First-principles data

Within HSE06 ΔSCF on r2SCAN+rVV10 geometries, a surface Al atom (bonded to 3 O, and to O of the adsorbate; 0.4 Å above the adsorbate-free surface's top heavy atom) beside adsorbed atomic O on clean α-Al2O3(0001) (surface coverage 0.73 nm⁻²) is found to have an EB(Al 2p3/2) − EB(substrate Al 2p3/2) of 0.36 eV.